[LDA] wurtzite gallium phosphide (P63mc), shear strain of +3% between the [1-100] and [0001] directions: hole conductivity effective mass (directional harmonic mean) = 0.263 m_0, elastic strain energy = 2.387 meV/atom, shearing stress (τ) = 1.269 GPa [experiment: unstrained GaP (F-43m): hole mass 0.67 m_e (300 K)]